Simulation summary

| compound | case | functional | result |
|---|---|---|---|
| the transition state of the gas-phase protolysis SnCl3F + HF → SnCl2F2 + HCl | singlet path | ωB97X-D3(BJ) | magnitude of the imaginary frequency 565 cm-1; total Hirshfeld charge on the first reactant's atoms 0.03 e |
| gas-phase protonolysis TS for TaBr2I3 + HI → TaBrI4 + HBr | singlet pathway | ωB97X-D3(BJ) | magnitude of the imaginary frequency 522 cm-1; total Hirshfeld charge on the first reactant's atoms -0.04 e |
| saddle point for the gas-phase TaI5 + GeH4 → TaHI4 + GeH3I ligand-exchange reaction | singlet pathway | ωB97X-D3(BJ) | magnitude of the imaginary frequency 236 cm-1; Ta-Ge distance (additional bond between the two reactants) 3.37 Å; Ta-Ge Mayer bond order (additional bond between the two reactants) 0.18; total Hirshfeld charge on the first reactant's atoms -0.04 e |
| gas-phase protonolysis TS for SiH3N(CH3)2 + CH3SH → SiH3SCH3 + HN(CH3)2 | singlet pathway | ωB97X-D3(BJ) | magnitude of the imaginary frequency 558 cm-1; total Hirshfeld charge on the first reactant's atoms 0.28 e |
| gas-phase protonolysis TS for Ga(CH3)(OH)2 + H2O → Ga(OH)3 + CH4 | singlet pathway | ωB97X-D3(BJ) | magnitude of the imaginary frequency 1421 cm-1; Ga-H distance (additional bond between the two reactants) 1.85 Å; Ga-H Mayer bond order (additional bond between the two reactants) 0.13; total Hirshfeld charge on the first reactant's atoms 0.03 e |
| saddle point for the gas-phase Co(CH2CHCH2)(CO)3 + AlH(CH3)2 → CoH(CO)3 + Al(CH2CHCH2)(CH3)2 ligand-exchange reaction | singlet pathway | ωB97X-V | magnitude of the imaginary frequency 290 cm-1; Co-Al distance (additional bond between the two reactants) 2.70 Å; Co-Al Mayer bond order (additional bond between the two reactants) 0.22; total Hirshfeld charge on the first reactant's atoms 0.21 e |
| transition state of the gas-phase oxidative addition Rh(Me-amd)(CO) + H2S → RhH(Me-amd)(SH)(CO) | singlet path, step 2 of 2; Me-amd: N,N'-dimethylacetamidinate | ωB97X-D3(BJ) | magnitude of the imaginary frequency 515 cm-1; total Hirshfeld charge on the first reactant's atoms 0.11 e |
| the transition state of the gas-phase oxidative addition Rh(acac) + HBr → RhH(acac)Br | triplet path; acac: acetylacetonate | ωB97X-D3(BJ) | magnitude of the imaginary frequency 388 cm-1; total Hirshfeld charge on the first reactant's atoms -0.13 e; net spin population on the first reactant's atoms 1.95 |
| the transition state of the gas-phase protolysis InH2F + H2 → InH3 + HF | singlet path | ωB97X-D3(BJ) | magnitude of the imaginary frequency 1002 cm-1; In-H distance (additional bond between the two reactants) 2.04 Å; In-H Mayer bond order (additional bond between the two reactants) 0.15; total Hirshfeld charge on the first reactant's atoms 0.02 e |